Compound  Symmetry  Case  Functional  Remark  Result
orthorhombic Ca9CdO10  Cmmm  -  DFT-HSE06  -  calculated band gap 3.8 eV
trigonal Tm4MgC2S2Br2  P-3m1  -  r²SCAN+rVV10  -  density 7.23 g/cm³; energy above competing phases 34 meV/atom
NbRu3Ga4  Im-3m  -  DFT-r2SCAN  -  volume 14 Å³/atom
tetragonal Cu4Ga3AlTe8  P-4  interstitial hydrogen (H_{i})  the study of a defect (r²SCAN+rVV10, against HSE06's band edges)  -  defect's formation energy in mid-gap, under the growth that favours it 1.83 eV
monoclinic RbHfAsSe  P2_1/m  elements: metals  DFT-r2SCAN  -  energy of the cheapest swap of two unlike atoms 4.70 eV
triclinic CaCu8Cd15In7BS32  P1  -  r²SCANh  -  formation energy -0.8 eV/atom
orthorhombic CsTa3TeSe3S2  Amm2  -  DFT-r2SCAN  -  shear modulus 19 GPa; Young's modulus 48 GPa
MgPt3  Pm-3m  (211) surface  r²SCAN+rVV10  -  surface energy 2.2 J/m2
monoclinic Y6Mg6N4Se7Br2F2  C2/m  (20-3) slab  DFT-r2SCAN  -  surface energy 0.6 J/m2
cubic Sn3Ta4O16  I-43m  -  DFT-HSE06  -  formation energy -2.3 eV/atom
Ba3Ho2O5Cl2  I4/mmm  -  DFT-HSE06  4f levels left out  calculated least direct gap 5.16 eV; calculated band gap with spin-orbit coupling 5.04 eV
MgNi7Ti4O16  R-3m  (10-14) surface  DFT-r2SCAN  may be polar  surface energy 2.1 J/m2